First-principles data

formula & symmetry & system & functional & remark & density of electronic states g(E) within roughly 0.4 eV on either side of the Fermi level [states/eV per atom] \\
\hline
ZrTi₂Pt₉ & P4/mmm, no. 123 & neutral Pt-on-Ti antisite, cell size N_atoms = 24 & TM & doubtful: the average over energy may be far from the value at the Fermi level itself, and can even change the other way & 0.539 \\